DFT results

Calculations on HgPbSe2 (P3m1, No. 156) with DFT-PBE yield a conduction-band effective mass of 0.13 m_e. Calculations on cubic perovskite CaHfO3 (Pm-3m) (at 8 GPa) with DFT-PBEsol yield a conduction-band effective mass of 0.49 m_e. Calculations on ordered W0.5Mo0.5SSe (P3m1, No. 156) (at 2 GPa) with DFT-PBE yield a conduction-band effective mass of 0.50 m_e. With DFT (LDA), we obtain for Pb4Sn2Nb2O13 (Imm2, No. 44) a conduction-band effective mass of 0.35 m_e. With rev-vdW-DF2, we obtain for ordered GeS0.25Se0.625Te0.125 (Pm, No. 6) (+1% uniaxial strain along [100]) (remark: doubtful: the result may have an error that comes from the set-up or the analysis) a conduction-band effective mass of 0.27 m_e. With LAK, we obtain for CdMnSe2 (Cm, No. 8) a conduction-band effective mass of 0.22 m_e. Calculations on Ga2B2N3P (Pmm2, No. 25) (at 2 GPa) with DFT (LDA) yield a conduction-band effective mass of 0.39 m_e. Calculations on ordered Cd0.2Zn0.8S0.6Se0.4 (R3m, No. 160) with DFT (r2SCAN) yield a conduction-band effective mass of 0.16 m_e. With DFT (r2SCAN), we obtain for SiGe3O8 (C2) (+3% uniaxial strain along [100]) a conduction-band effective mass of 0.50 m_e. Calculations on a sheet of InSe with PBE+D4 yield a conduction-band effective mass of 0.18 m_e. With PBEsol+D3(BJ), we obtain for GeSi2O6 (C222, No. 21) (+1.6% biaxial strain in the (010) plane) a conduction-band effective mass of 0.58 m_e. Calculations on Li2GeO3 (lithium metagermanate) (Cmc2_1, No. 36) (-0.5% biaxial strain in the (010) plane) with DFT (r2SCAN) yield a conduction-band effective mass of 0.53 m_e. Calculations on an isolated sheet of ZrSnS4 (-1% biaxial strain in its plane) with DFT-PBE (remark: doubtful: the gap is so narrow that the bands may be inverted) yield a conduction-band effective mass of 0.35 m_e. As measured, SiO2 (amorphous) has an electron mass of 0.5 m_e (film, tunnelling effective mass, thermally grown thin oxide, Fowler-Nordheim tunnelling). Calculations on SiO2 (silicon(IV) oxide) (Ima2, No. 46) with PBE+D3 yield a conduction-band effective mass of 0.60 m_e. Calculations on ordered Mg0.75Zn0.25O (P3m1, No. 156) (-1.5% biaxial strain in the (11-20) plane) with DFT-PBE yield a conduction-band effective mass of 0.30 m_e. With DFT-PBE, we obtain for MgZnIn4O8 (F-43m) a conduction-band effective mass of 0.20 m_e. With DFT (LDA), we obtain for MgZn2O3 (Cmc21) (+3% biaxial strain in the (001) plane) a conduction-band effective mass of 0.23 m_e. Calculations on cubic perovskite barium zirconium oxide (at 6 GPa) with DFT-PBE yield a conduction-band effective mass of 0.48 m_e. Calculations on K6NbAsSe8 (R3) with DFT-PBEsol yield a conduction-band effective mass of 0.55 m_e. With DFT-PBE, we obtain for Pb3WO5BrCl (Cmcm, No. 63) (-3% biaxial strain in the (010) plane) (remark: doubtful) a conduction-band effective mass of 1.43 m_e. With r²SCAN+SOC, we obtain for scheelite-type AgTcO4 (I41/a) (+2% uniaxial strain along [001]) (remark: doubtful) a conduction-band effective mass of 1.38 m_e. Calculations on PbAl2TiO6 (I-42m, No. 121) (at 20 GPa) with DFT-PBEsol (remark: doubtful) yield a conduction-band effective mass of 1.37 m_e. Calculations on As3N5 (Imm2, No. 44) with r²SCAN+rVV10 yield a conduction-band effective mass of 0.25 m_e. Calculations on cubic perovskite calcium zirconium trioxide with DFT (r2SCAN) yield a conduction-band effective mass of 0.53 m_e.